DFT results

Sr₂Li₂Ge₃ (#63); r2SCAN, from the optical spectrum; ω_p,intra: 2.60 eV
AlInCd₃O₆ (#160); r²SCAN; K_0: 138 GPa
chalcopyrite zinc tin phosphide, (102)-oriented surface; r²SCAN; surface energy: 0.87 J/m²
Na7Cd2 (P-3m1), (20-23) surface; r2SCAN+rVV10; surface energy: 0.33 J/m²
chromium orthovanadate-III; HSE06; calculated direct band gap: 3.99 eV
Si₂Se (#63); r²SCAN; modulus of elasticity in shear: 21 GPa; tensile modulus: 50 GPa
Sn₃Pt₁₂Mn (#123); r²SCAN (remark: the magnetic order is undecided); maximum atomic magnetic moment μ_max: 4.18 μB; magnetization: 0.24 T; absolute spin polarisation at the Fermi level: 6 %; E(lowest non-FM order) − E(FM): 2 meV per magnetic atom
AlGd₃O₆ (#36); r2SCAN+rVV10 (remark: the magnetic order is undecided); net spin moment: 0.70 Bohr magnetons per atom
HfNiF₆ (#148); harmonic phonons (r2SCAN, with PBEsol+U's Born charges); softest optical mode frequency at the Γ point (r2SCAN, negative for an unstable mode): 101 cm^-1; ω_max(Γ) (r2SCAN, no LO-TO splitting): 653 cm^-1; r2SCAN minimum phonon frequency ω_min over cell-doubling modes (< 0 if imaginary): 53 cm^-1; wavenumber of the largest imaginary mode at the r²SCAN level (written as negative, 0 if absent): 0 cm^-1; maximum phonon frequency (r2SCAN): 653 cm^-1; first moment of the normalized r2SCAN phonon density of states: 276 cm^-1
Rb₂SiS₃ (#12); HSE06; calculated direct band gap: 4.00 eV; calculated E_g (with SOC): 3.90 eV
melilite-type ZnCa₂Ge₂O₇; HSE06; calculated band gap: 4.96 eV
NpAc₆O₁₂ (#148), temperature: 300, grain: 50; Boltzmann equation in PET-OMat, on a structure that the potential relaxed and DFT didn't; MLIP-BTE average phonon linewidth normalized by frequency at 300 K: 2.46 %; coherence (tunnelling) conductivity normalised to total κ_L at 300 K (BTE, MLIP force constants): 10.55 %; four-phonon scattering fraction for heat-carrying phonons at 300 K (BTE, MLIP): 5.6 %; phonon mean-free-path at a normalised accumulated thermal conductivity of 0.5 at 300 K (Peierls–Boltzmann equation, ML interatomic potential): 39.1 nm